Simulation summary

Compound & System & Method & Density of states within about 0.4 eV of the Fermi level [states/eV per atom] \\
\hline
rhombohedral elemental antimony & Ni_Sb, substitution level 1/32 & r²SCAN+rVV10 & 0.327 \\